Calculated properties

Task: estimate the r2SCAN result for cubic Al10Mn (Fd-3m).
Answer: Mn 3d partial density of states at the Fermi level per eV per Mn atom 0.62 and Al 3p partial density of states at the Fermi level per eV per Al atom 0.17

Q: What does r2SCAN give for tetragonal Al4Zn3PtSr2 (P-4m2)?
A: The g(E_F) is 0.43 per eV per atom.

Q: What does r2SCAN give for Y3NiPt2Zn3 (P-62m)?
A: The bulk modulus is 105 GPa.

Q: What does r2SCAN+rVV10 give for triclinic C3H9N3O3 (P-1)?
A: The minimum hydrogen–nitrogen bond distance d_min is 1.02 angstrom, the minimum carbon–hydrogen bond distance d_min is 1.09 angstrom, the minimum oxygen–nitrogen bond distance d_min is 1.24 angstrom and the minimum carbon–nitrogen bond distance d_min is 1.32 angstrom.

Q: What does r2SCAN give for tetragonal Sn6Fe4La (I-42m)?
A: The 5s orbital population per Sn atom (occupied states) is 1.5, the centre of gravity of the occupied Sn 5s states with respect to the Fermi energy is -7.49 eV, the 5p orbital population per Sn atom (occupied states) is 2.7 and the centre of gravity of the occupied Sn 5p states with respect to the Fermi energy is -3.24 eV.

Q: What does r2SCAN give for CoS (P63/m)?
A: The absolute value of eQV_zz/h at the sulfur nucleus is 6.89 MHz and the highest zero-field quadrupole resonance frequency of the S nuclei is 3.55 MHz.

Task: estimate the r2SCAN+rVV10 result for orthorhombic K4HCl3 (Cmmm).
Answer: average volume per atom 29 Å³/atom

Task: estimate the r2SCAN result for LaMgAuGa2 (Imm2).
Answer: EFG V_zz (La) 9.67 ×10²¹ V/m², (V_xx − V_yy)/V_zz at the La site 0.14, absolute value of eQV_zz/h at the lanthanum nucleus 48.2 MHz, highest zero-field quadrupole resonance frequency of the La nuclei 10.3 MHz, EFG V_zz (Mg) -1.13 ×10²¹ V/m² and (V_xx − V_yy)/V_zz at the Mg site 0.58

Task: estimate the r2SCAN result for cubic Ni10MgP3 (Fm-3m).
Answer: plasma frequency 2.35 eV, Fermi velocity v_F (rms) 2.08 ×10⁵ m/s and bulk resistivity × electron mean free path 20.6 ×10⁻¹⁶ Ω m²

Task: estimate the r2SCAN result for Li2PaF7 (C2/c).
Answer: effective hole mass m_h along the reciprocal axis a* 12 m_e, hole mass along the b-axis 18 m_e and hole effective mass along c 26 m_e

Task: estimate the r2SCAN result for rhombohedral Al4Ag (R-3m).
Answer: average volume per atom 16 Å³/atom

Q: What does r2SCAN+U give for trigonal NpBaCsBr6 (P-31c)?
A: The 5p orbital population per Cs atom (occupied states) is 6.0, the centre of gravity of the occupied Cs 5p states with respect to the top of the valence band is -7.76 eV, the 5p orbital population per Ba atom (occupied states) is 6.0, the centre of gravity of the occupied Ba 5p states with respect to the top of the valence band is -12.38 eV, the 6d orbital population per Np atom (occupied states) is 1.7 and the 5f orbital population per Np atom (occupied states) is 4.2.

Task: estimate the r2SCAN+U result for triclinic Fe2Ti3WP6O24 (P1).
Answer: ratio of bulk to shear moduli (K/G) 2.95, longitudinal speed of sound 7.20 km/s, shear wave velocity 3.48 km/s, average speed of sound 3.91 km/s, T_D 502 K and theoretical minimum κ_L 1.5 W m⁻¹ K⁻¹

Q: What does r2SCAN give for tetragonal Pd4MnSr2As3 (P-4m2)?
A: The ρλ along the worst axis is 35.6 ×10⁻¹⁶ Ω m².

Q: What does r2SCAN give for tetragonal SnCe2H2 (I4/mmm)?
A: The 5d orbital population per Ce atom (occupied states) is 2.1, the centre of gravity of the occupied Ce 5d states with respect to the Fermi energy is -2.68 eV, the 4f orbital population per Ce atom (occupied states) is 1.2, the centre of gravity of the occupied Ce 4f states with respect to the Fermi energy is -0.48 eV, the 5s orbital population per Sn atom (occupied states) is 1.4 and the centre of gravity of the occupied Sn 5s states with respect to the Fermi energy is -6.98 eV.

Q: What does r2SCAN give for LiEuB3S6 (Cc)?
A: The distance to the convex hull is 0.0 meV/atom, the atomization energy per atom is 4.67 eV atom⁻¹ and the D_calc is 2.81 g cm⁻³.